Calculated properties

| compound | symmetry | case | experiment | functional | remark | CBM depth below vacuum [eV] |
|---|---|---|---|---|---|---|
| tungsten ruthenium oxide (WRuO₄) | P4̄2₁m | (100) facet, 9.5 Å thin film | - | DFT-r2SCAN | - | 5.58 |
| Si2GeSn | P3m1 | (11-20) surface, 6.1 Å film, hydrogen-capped | - | DFT (LDA) | - | 3.19 |
| ordered In₀.₆Ga₀.₄P₀.₆As₀.₄ | Imm2 | (100) facet, 6.2 Å thin film | - | DFT-PBE | - | 4.63 |
| BiSbSeTe₂ | R3m | two-dimensional (2D) nanosheet, 2 layers thick | - | revPBE+D3(BJ) | doubtful | 4.40 |
| orthorhombic ZnGeN₂ | - | (100) facet, 13.8 Å thin film | - | DFT-PBE | - | 4.52 |
| CdGeI₄ | Pm | two-dimensional (2D) nanosheet, 1-layer | - | HSE06@PBE | - | 3.58 |
| barium platinum hydride (Ba₂PtH₆) | Cmce | (110) facet, 10.9 Å thin film | - | DFT-PBE | - | 1.63 |
| InGaNAs | P3m1 | (112̄0) facet, 5.6 Å thin film | - | DFT-PBE | - | 4.55 |
| BVS4 | I-4 | (100) surface, 5.1 Å film | - | DFT-HSE06 | - | 4.82 |
| ordered InSe₀.₇₅S₀.₂₅ | C2/m | two-dimensional (2D) nanosheet, 2 layers thick | - | PBE+D3(BJ) | - | 4.55 |
| ordered Ba₀.₅Sr₀.₅FCl | Imma | (110) facet, 4.3 Å thin film | - | PBE+D4 | - | 2.00 |
| wurtzite InSb | - | (101̄0) facet, 4.0 Å thin film | InSb (phase not stated): electron affinity 4.59 eV (77 K) | DFT-PBE | - | 3.43 |
| HfSiO4 | Cmmm | (010) surface, 13.1 Å film | - | DFT-PBEsol | - | 5.70 |
| matlockite-type SrFCl | - | (100) facet, 8.3 Å thin film | - | r2SCAN+D3(BJ)-ATM+SOC | - | 1.02 |
| gallium aluminum arsenide (GaAl₂As₃) | Imm2 | (010) facet, 18.3 Å thin film | - | SCAN | - | 4.15 |
| cubic RuSe₂ | - | (001) facet, 11.9 Å thin film | - | DFT-r2SCAN | - | 4.52 |
| strontium cadmium phosphide (SrCd₂P₂) | P3̄m1 | (0001) facet, 7.3 Å thin film | - | PW91 | - | 3.41 |
| ordered Sn₀.₅Ge₀.₅ | P6₃mc | (101̄0) facet, film thickness: 11.1 Å, termination: H | - | DFT (LDA) | - | 4.00 |
| bismuthinite (Bi2S3) | Pnma | sheet, 1 layer | - | DFT (LDA) | - | 4.94 |
| pyrite-type SnO₂ | - | (001) facet, 7.7 Å thin film | SnO2 (P42/mnm): electron affinity 4.9 eV | PBE+D3 | - | 6.89 |
| ordered Ga₀.₄Al₀.₆P₀.₄As₀.₆ | Imm2 | (100) facet, 6.0 Å thin film | - | DFT-PBEsol | - | 4.94 |
| ordered BiSbS₁.₅Te₁.₅ | C2/m | two-dimensional (2D) nanosheet, 2 layers thick | - | HSE06@PBE | - | 4.54 |
| indium aluminum antimonide (In₂AlSb₃) | I4̄m2 | (100) facet, 4.5 Å thin film | - | PBE+D3 | - | 3.76 |
| BN | F-43m | (110) surface, 3.8 Å film | BN (cubic, F-43m): electron affinity -0.3 eV | DFT-PBE | - | 5.73 |